Compound  Case  Functional  d(Hf_mol···H_inh), shortest [angstrom]  z(Hf, precursor) − z(top heavy atom, undisturbed layer) [angstrom]  sum of the Bader net atomic charges over the adsorbed molecule [e]
bare tungsten(110)  HfCl4 adsorbed on a full inhibitor layer of butylamine (bound by BuNH2 → C4H10N* + ½ H2; 6.1 per nm²), less one molecule per cell,, 1.48 nm² of surface per supercell  r2SCAN+rVV10  3.28  2.3  -0.04
bare Ru(0001)  HfCl4 adsorbed on a full inhibitor layer of butanethiol (bound by BuSH → C4H9S* + ½ H2; 5.7 per nm²), less one molecule per cell,, 1.57 nm² cell  r2SCAN+rVV10  3.49  1.9  -0.03
bare Cu(111)  HfCl4 adsorbed on a full inhibitor layer of butanethiol (bound by BuSH → C4H9S* + ½ H2; 6.1 per nm²), 1.48 nm² cell  r2SCAN+rVV10  2.91  3.7  -0.02